Task: estimate the PBEsol+DMFT result for a neutral vacant Mn site in orthorhombic CaMg₂MnSe₄ (Fmmm) (32-atom cell).
Answer: maximum long-time d-shell magnetic moment in the paramagnetic phase 4.745 μB and highest instantaneous on-site magnetic moment of the d electrons 4.774 μB

Q: What does PBEsol+DMFT give for triclinic MnAl₁₀Au₂ (P1) (close pair) (remark: doubtful: the result may owe much to the strain of another method's geometry)?
A: The maximum long-time d-shell magnetic moment in the paramagnetic phase is 1.347 μB and the highest instantaneous on-site magnetic moment of the d electrons is 2.328 μB.

Task: estimate the PBEsol+DMFT result for triclinic CuTa₂O₆ (P-1).
Answer: maximum long-time d-shell magnetic moment in the paramagnetic phase 0.847 μB and highest instantaneous on-site magnetic moment of the d electrons 0.940 μB

Task: estimate the PBEsol+DMFT result for Mg6Sc11MnSi12 (Amm2).
Answer: maximum long-time d-shell magnetic moment in the paramagnetic phase 3.470 μB and highest instantaneous on-site magnetic moment of the d electrons 3.631 μB

Task: estimate the PBEsol+DMFT result for the (010) surface of SrMn2F6 (C2/m) (6.1 Å film) (remark: not the ground state).
Answer: maximum long-time d-shell magnetic moment in the paramagnetic phase 4.929 μB and highest instantaneous on-site magnetic moment of the d electrons 4.936 μB

Task: estimate the PBEsol+DMFT result for a neutral vacant Nb site (site 3 of 3) in trigonal Nb₃V₂CN₄ (P3m1) (40-atom cell).
Answer: maximum long-time d-shell magnetic moment in the paramagnetic phase 0.171 μB and highest instantaneous on-site magnetic moment of the d electrons 1.722 μB

Q: What does PBEsol+DMFT give for monoclinic HfMoSn₂Se₈ (C2/m) (remark: not the ground state)?
A: The maximum long-time d-shell magnetic moment in the paramagnetic phase is 1.298 μB, the highest instantaneous on-site magnetic moment of the d electrons is 2.147 μB and the mass enhancement factor is 1.931.

Task: estimate the PBEsol+DMFT result for rhombohedral Mo₂GaC (R3m).
Answer: maximum long-time d-shell magnetic moment in the paramagnetic phase 0.109 μB and highest instantaneous on-site magnetic moment of the d electrons 1.748 μB